First-principles data

gaseous Ge(CH2Ph)Cl3⁻, doublet, anion of: (benzyl)trichlorogermane by ωB97X-D3(BJ) → largest Cl–Ge–Cl bond angle 154 °